| Crystal | Symmetry | System | Method | Result |
|---|---|---|---|---|
| monoclinic mercury(I) sulfate | P2/c, no. 13 | +2.4% biaxial strain in the (001) plane | r2SCAN+D3(BJ) | longest distance from Hg to its first shell of neighbours 2.245 Å; strain normal to the (001) plane -2.880 % |
| monoclinic ordered Cd$_{0.125}$Hg$_{0.875}$Te | C2/m, no. 12 | at 1 GPa | PBEsol | longest distance from Hg to its first shell of neighbours 3.022 Å; change in volume -1.621 % |
| orthorhombic ordered Cd$_{0.4}$Hg$_{0.6}$S$_{0.4}$Te$_{0.6}$ | Imm2, no. 44 | - | r2SCAN | longest distance from Hg to its first shell of neighbours 3.157 Å |